1. amorphous gallium zinc oxide with an atomic Ga:Zn ratio of 2:1, Ga atom (bonded to 4 O; 3.98 Å from the defect) at interstitial H (charge +1; as a hydroxyl; nearest metals Ga at 2.4 Å, Zn at 2.5 Å, Ga at 2.5 Å, Ga at 2.6 Å and Zn at 3.3 Å): r²SCAN (remark: not checked against measurements; a learned potential made the glass; without the cell's charged background, about 0.2 eV higher per unit of positive charge; with the core hole its sign may differ) initial-state Ga 1s core-level binding energy shift relative to the Ga average in the defect-free film 0.09 eV, initial-state Ga 1s core-level binding energy shift relative to the same atom in the defect-free structure 0.08 eV
2. α-Al2O3 (space group R-3c), vacancy of O next to a vacancy of O, net spin 0 μB at charge 0 and 1 μB at charge -1: DD-r2SCAN (-/0) thermodynamic transition level above the valence band edge 8.25 eV, (-/0) thermodynamic transition level below the conduction band edge 1.90 eV
3. low-density non-crystalline InGaZnO4 (mass density 4.75 g/cm³), Zn atom (bonded to 4 O; 3.68 Å from the defect) at an O vacancy (charge +2; the missing O was bonded to 2 Ga and 2 Zn; nearest metals Ga at 1.7 Å, Zn at 2.1 Å, Ga at 2.5 Å, Zn at 2.7 Å and Ga at 3.1 Å): LAK on r2SCAN geometries (remark: such values missed their lab check; a learned potential made the glass; includes a lasting rearrangement of the glass; the sign means little, as η is near 1) ⁶⁷Zn quadrupolar coupling constant C_Q 16.0 MHz
4. clean MgO(100), band of the O-Si stretch of Si bonded to three C and O (one mode per cell) at the reacting site after the step SiMe3(NMe2) → SiMe3* + NMe2*, simulation cell of 1.4 nm²: HSE06-D3(BJ) (remark: not checked against measurements; the product may have lower forms) per-cell infrared absorption intensity for light polarized normal to the surface 32 km/mol
5. amorphous indium zinc oxide with an atomic In:Zn ratio of 1:3, Zn atom (bonded to 4 O; 2.80 Å from the defect) at an O vacancy holding one H (charge -1; as H on metal; the missing O was bonded to 2 In and 2 Zn; nearest metals Zn at 2.1 Å, In at 2.2 Å, In at 2.3 Å, Zn at 2.8 Å and Zn at 3.0 Å): LAK on r2SCAN geometries (remark: such values missed their lab check; a learned potential made the glass; it may ionize in a larger cell; metals trap two of the electrons, and in HSE06 such forms are almost never as stable as charge +1) ⁶⁷Zn quadrupolar coupling constant C_Q -24.5 MHz
6. interstitial O in amorphous Ga-Zn oxide (Ga:Zn = 1:2), at a site where it rests at charge 0 as a peroxide ion, with O bonded to Ga at 1.89 Å, Zn at 1.98 Å, and O bonded to Zn at 1.96 Å, Zn at 1.98 Å: r²SCAN (remark: a learned potential made the glass; not checked against measurements, and a related check on crystals missed; one site in one model; includes a lasting rearrangement of the glass) (2-/0) thermodynamic transition level above the valence band edge 0.38 eV
7. rutile stannic oxide, nitrogen–gallium defect pair (NO–GaSn), charge +4, C1 symmetry, local vibrational mode: the 3rd highest of 4 found about its light atoms: r²SCAN (remark: its lab check passed, but had no case like this; may lie within the host's longitudinal optical band) harmonic frequency 818 cm⁻¹, harmonic LVM frequency (defect nitrogen as ¹⁵N instead of ¹⁴N) 814 cm⁻¹
8. first transition state for Ta–O bond cleavage in TaO(OH)2-OTaO(OH)2 (Ta2O5 cluster model) by HF in water, 4 further explicit waters, etchant at 1 mol/L, a path on which the metal first binds the new group; at this point: Ta-F forms and H transfer: ωB97M-V/SMD//B3LYP-D4 Ta–O(leaving group) Wiberg bond index 0.85, IAO net charge q(Ta) of the central atom 2.03 e, net atomic charge of the leaving O from IAO population analysis -0.79 e, Wiberg bond index of the forming Ta–F bond 0.03